First-principles data

According to DFT (PBEsol), MnCr [P4/mmm] (SL with (m, n) = (3, 3)) has a volume of 10.8 Å³ per atom.
At the PET-MAD-S 1.6 (machine-learned potential) level, AlB2 [P6/mmm] shows a volume of 8.4 Å³ per atom.